First-principles data

Y on Al's site next to Zn on Al's site in α-Al2O3 (R-3c) (charge -1, atom: Zn with 6 O at 1.91 to 2.24 Å, part of the defect) was studied in r2SCAN ΔSCF (remark: such values missed their lab check, which had only other elements), where its core-level Zn 2p binding-energy shift (relative to Zn on Al's site at charge -1) equals 0.13 eV, its initial-state part of the Zn 2p shift (relative to Zn on Al's site at charge -1) equals 0.21 eV and its final-state (screening) part of the Zn 2p shift (relative to Zn on Al's site at charge -1) equals -0.08 eV.

An O atom (bonded to 4 Zn at 1.85 to 2.07 Å) in amorphous Ga-Zn oxide (Ga:Zn = 1:5) (defect-free, quenched sample 6) was studied in r2SCAN meta-GGA (remark: such values missed their lab check; a learned potential made the glass), where its quadrupole coupling C_Q of ¹⁷O equals 2.40 MHz and its field-gradient asymmetry η equals 0.79.

The reaction Zn(C2H5)2(g) → ZnC2H5* + C2H5* (dissociative adsorption; ZnC2H5 goes to the N atom and C2H5 to the Ga atom) at two top atoms that face each other across a trough (bare Ga and bare N) on clean (10-10)-oriented GaN surface (1.32 nm² cell) was studied in r2SCAN+rVV10, where its length of the new Zn-N bond in the product equals 1.90 Å and its length of the new C-Ga bond in the product equals 1.99 Å.

Within HSE06-D3(BJ) on r2SCAN+rVV10 geometries, a bilayer of GaSe-type Ga2SeTe (Se-Ga-Ga-Te from the bottom) on ZrSe2 in AbC BccB stacking (sites lettered from the bottom, anions in capitals, strained to a common lattice) (remark: not checked against measurements; sensitive to the layer spacing, which this method didn't relax) is found to have an energy relative to AbC AbbA stacking of 30.48 meV per unit cell.